First-principles data

## MgHg2STe2 in Cm, Se substituting for Te (next to 3 Hg and 1 Mg), 1 in 12
r2SCAN results
length of lattice vector a: 14.70 Å
cell parameter along the b axis: 4.470 Å
c: 6.231 Å
mean dopant-site bond length (CN = 4): 2.682 Å
relative change in volume per atom: -1.113 %

## K2CaSn2S4 in C2/m
PBEsol results
electron effective mass: 0.43 m_0

## Pt14FeTa in P4/mmm, neutral Pt monovacancy (site 3 of 5), 32-atom simulation cell
HSE06 results
remark: doubtful
cell spin magnetic moment: 15.98 μB

## Co6CaSb4 in P-6m2, neutral Co monovacancy (11-fold site), 33-atom simulation cell
r2SCAN results
N(E) within ~0.4 eV of E_F: 0.570 states/eV per atom
near-E_F spin polarization: -22.93 %
cell spin magnetic moment: 16.78 μB
max. atomic spin moment m_s: 1.425 μB

## Al6As5Sb in R3, neutral As monovacancy (site 3 of 3), pure-element reservoirs, 48-atom supercell
r2SCAN results
ΔE_f: 4.30 eV

## BiSc2LiO6 in R3, neutral Bi monovacancy, 40-atom simulation cell
PBEsol+SOC results
cell spin magnetic moment: 5 μB
max. atomic spin moment m_s: 0.585 μB
largest absolute orbital contribution to an atom's magnetic moment: 0.006 μB

## rhombohedral perovskite praseodymium aluminate, (11-20) face, d_slab = 5.3 Å
MACE-MPA-0 (machine-learned potential) results
surface energy σ: 1.15 J/m^2

## CaAg4P2 in P42/mnm, (001) surface, 8.2 Å film
r2SCAN results
N(E) within ~0.2 eV of E_F: 0.303 states/eV per atom

## Zn5Pd in P-62m, neutral Pd monovacancy, Pd-rich case, periodic cell with 36 atoms
MACE-MPA-0 (machine-learned potential) results
ΔE_f: 1.71 eV

## MgIr2In in Fm-3m, (110) surface, 4.5 Å film
r2SCAN results
vacuum work function: 3.74 eV

## Pd2Mo in Cmcm, (0 0 1) face, d_slab = 11.1 Å
PBEsol results
N(E) within ~0.2 eV of E_F: 0.805 states/eV per atom

## AuPdCa2 in P2_1/m
HSE06 results
remark: doubtful: it includes the strain energy of another functional's geometry
formation enthalpy: -0.78 eV per atom